γ-trititanium pentoxide, substitutional Bi impurity at the Ti site (BiTi) (site 1 of 2), 1-in-12 replacement
functional: PBEsol+DMFT
largest paramagnetic-state d-shell local moment at long times: 0.350 Bohr magnetons
max. instantaneous d moment: 1.312 Bohr magnetons

Sn3Ge3Si (P1), neutral Ge vacancy (site 1 of 6), 42-atom cell, from the pure elements
functional: r2SCAN meta-GGA
energy of formation: 2.05 eV

Mn3Fe4 (R3), Ni substituting for Fe (site 2 of 2), 1 in 20
functional: GGA-PBEsol
remark: doubtful
average DOS within approximately ±0.4 eV of the Fermi level: 1.337 states/eV per atom
DOS spin polarization near EF: 20.57 %
total spin magnetic moment of the cell: 44.12 Bohr magnetons
max. atomic spin moment ms: 2.139 Bohr magnetons

cubic ZrCo5 (F-43m), neutral antisite Co on the Zr sublattice (CoZr), Co-rich case, periodic cell with 24 atoms
functional: LAK
remark: doubtful: it includes the strain energy of another functional's geometry
energy of formation: 0.47 eV

skutterudite PrFe4As12, neutral antisite As on the Fe sublattice (AsFe), 34 atoms per supercell
functional: GGA-PBEsol
average outward displacement of the defect's nearest neighbors: 0.219 angstrom
maximum atomic displacement in the host lattice: 0.227 angstrom

hexagonal close-packed tin (0001) surface, 21.3 Å thick film
functional: MS0
average DOS within approximately ±0.2 eV of the Fermi level: 0.523 states/eV per atom

stannite-type Cu2CdGeTe4, substitutional Re impurity at the Cd site (ReCd), 1-in-4 replacement
functional: HSE06 hybrid DFT
remark: doubtful: the moment doesn't fit the electron count, so bands are partly filled on this k-mesh
calculated ε(lowest unoccupied) − ε(highest occupied): 0.000 eV
total spin magnetic moment of the cell: 1.509 Bohr magnetons
max. atomic spin moment ms: 1.003 Bohr magnetons

AlGeTe3, neutral Ge vacancy defect (VGe) in a sheet, 40 atoms per supercell
functional: DFT-LDA
max. atomic spin moment ms: 0.000 Bohr magnetons

TiSn3S4Te4 (C2/m), neutral Te interstitial, 36-atom cell
functional: HSE06 hybrid DFT
average DOS within approximately ±0.4 eV of the Fermi level: 0.297 states/eV per atom

tetragonal Ca2Ni4InSi3 (P-4m2)
functional: rVV10
average DOS within approximately ±0.4 eV of the Fermi level: 0.596 states/eV per atom

tetragonal Sn5SSe4 (110) surface (I4/mmm), 11.8 Å thick film
functional: r2SCAN meta-GGA
ionization potential (IP): 4.30 eV

tetragonal ScNiGa5 (P4/mmm)
functional: GGA-PBEsol
average DOS within approximately ±0.4 eV of the Fermi level: 0.354 states/eV per atom

monoclinic Ag2CdGeSe3Te (Cm)
functional: HSEsol
calculated maximum bandgap in the neighbourhood of the Fermi energy: 0.700 eV
calculated ε(lowest unoccupied) − ε(highest occupied): 0.700 eV

trigonal Au3In4Sb2 (P3m1)
functional: GGA-PBEsol
remark: doubtful
average DOS within approximately ±0.4 eV of the Fermi level: 0.351 states/eV per atom

BaCaPt (P4/nmm), (100) surface, 7.1 Å film
functional: HSE06 hybrid DFT
average DOS within approximately ±0.2 eV of the Fermi level: 0.219 states/eV per atom

Ti2SnN (P63/mmc), (11-20) surface, 6.3 Å film
functional: HSE03
remark: doubtful: it includes the strain energy of another functional's geometry
surface energy: 1.57 J/m2

orthorhombic Zr3CAs (Cmcm)
functional: r2SCAN meta-GGA
formation energy per atom: -1.14 eV per atom

monoclinic MnCoO4 (C2/m), 2D sheet, layer count 2
functional: HSE06+D3(BJ)
remark: doubtful: this k-mesh is coarse for a metal
conduction band minimum below the vacuum level: 6.79 eV

cubic PdIn (Pm-3m), substitutional Be impurity at the Pd site (BePd), 1-in-16 replacement
functional: HSE06 hybrid DFT
remark: doubtful
substitution energy E_sub: 2.59 eV

orthorhombic Sr2MgAu3Al4 (C222), substitutional Si impurity at the Al site (SiAl) (site 1 of 3), 1-in-12 replacement
functional: WC
remark: doubtful: it includes the strain energy of another functional's geometry
substitution energy E_sub: 0.36 eV

monoclinic La6CO5 (010) surface (C2/m), 16.4 Å thick film
functional: HSE06 hybrid DFT
electron work function: 2.64 eV

hexagonal Hf3RhCoCuAl3 (P-6), neutral antisite Co on the Al sublattice (CoAl), 27 atoms per supercell
functional: r2SCAN meta-GGA
average outward displacement of the defect's nearest neighbors: 0.050 angstrom
maximum atomic displacement in the host lattice: 0.125 angstrom

tetragonal TiSiSb (100) surface (P4/nmm), 5.4 Å thick film
functional: GGA-PBEsol
electron work function: 4.34 eV

triclinic Sr3PtSn3 (P-1), neutral Sr vacancy defect (VSr) (15-fold site), 28 atoms per supercell
functional: r2SCAN meta-GGA
average DOS within approximately ±0.4 eV of the Fermi level: 0.435 states/eV per atom